Computed values

Within WC, Sn2Ge2SeS2Te (space group Pm) (Pm order with 22% unlike pairs) (remark: doubtful: it includes the strain energy of another functional's geometry) is found to have a total energy with respect to the Pm configuration with 67% unlike-atom pairs of -4.608 meV/atom.